Calculated properties

PBEsol ΔSCF on r2SCAN+rVV10 geometries gives an Al atom (bonded to O and 2 C, and to O of the surface) of intact adsorbed AlMe2(OiPr) on bare (1̄11) surface of monoclinic ZrO₂ (adsorption density 0.75 nm⁻²) (remark: not checked against measurements) a core-level Al 2p3/2 binding-energy shift (relative to Al bonded to O and 2 C in gaseous AlMe2(OiPr)) of -1.18 eV.
PBEsol ΔSCF on r2SCAN+rVV10 geometries predicts that a surface Al atom (bonded to 4 O, and to N of the adsorbate; 1.2 Å below the adsorbate-free surface's top heavy atom) beside intact adsorbed pyridine on clean amorphous Al₂O₃ surface (adsorption density 0.90 nm⁻²) (remark: one small patch, and a learned potential made the glass; a bond of the surface opens) has a core-level Al 2p3/2 binding-energy shift (relative to the substrate's own line) of 0.36 eV.
PBEsol ΔSCF on r2SCAN+rVV10 geometries gives an Al atom (in AlCl; bonded to Cl, and to 3 O of the surface) of the adsorbed product of the step O-H* + O-AlCl2* → (O)2AlCl* + HCl (earlier: AlCl3 monomer binds at O-H and loses Cl as HCl) on (101)-oriented α-cristobalite SiO₂ with a single-silanol surface concentration of 4.9 × 10¹⁴ cm⁻² (adsorption density 0.61 nm⁻²) (remark: not checked against measurements; the product may have lower forms) a core-level Al 2p3/2 binding-energy shift (relative to Al bonded to 3 Cl in gaseous AlCl3) of -1.79 eV.
PBEsol ΔSCF on r2SCAN+rVV10 geometries gives an Al atom (bonded to 3 C, and to 2 Ge of the surface) of intact adsorbed AlMe3 on clean Ge(100)-p(2×2) with buckled dimers (adsorption density 0.78 nm⁻²) (remark: not checked against measurements; at best metastable, as a reacted form is lower) a core-level Al 2p3/2 binding-energy shift (relative to Al bonded to 3 C in gaseous AlMe3) of -1.08 eV.
r2SCAN ΔSCF on r2SCAN+rVV10 geometries gives a surface Al atom (bonded to 3 N and F; 1.8 Å below the adsorbate-free surface's top heavy atom) beside reacted SiH2Cl2 (split into ClH2Si (on Al and F) and Cl (on Al)) on AlN(0001) with 3/4 ML of F (1 ML = one per top-layer Al atom) (adsorption density 1.00 nm⁻²) (remark: its lab check passed, but had no case like this; the slab has an unscreened polarization field; the slab's own field lowers the top's lines by roughly 0.55 eV against the substrate's; other products may be lower) a core-level Al 2p3/2 binding-energy shift (relative to the substrate's own line) of 0.86 eV and an initial-state part of the Al 2p3/2 shift (relative to the substrate's own line) of 0.60 eV.
r2SCAN ΔSCF on r2SCAN+rVV10 geometries gives an Al atom (bonded to 3 C, and to F of the surface) of intact adsorbed AlEt3 on Si(100)-(2×1), with one F on each dimer atom (coverage 0.85 per nm²) (remark: not checked against measurements; at best metastable, as a reacted form is lower) a core-level Al 2p3/2 binding-energy shift (relative to Al bonded to 3 C in gaseous AlEt3) of -1.13 eV, an initial-state part of the Al 2p3/2 shift (relative to Al bonded to 3 C in gaseous AlEt3) of 0.08 eV and a final-state (screening) part of the Al 2p3/2 shift (relative to Al bonded to 3 C in gaseous AlEt3) of -1.21 eV.
PBEsol ΔSCF on r2SCAN+rVV10 geometries predicts that an Al atom (bonded to 3 N, and to O of the surface) of intact adsorbed Al(NMe2)3 on (2×2) phase of fcc-site O on Ir(111) at 1/4 ML coverage (adsorption density 0.98 nm⁻²) (remark: not checked against measurements) has a core-level Al 2p3/2 binding-energy shift (relative to Al bonded to 3 N in gaseous Al(NMe2)3, after adding the adsorbate-free surface's work function) of 0.30 eV.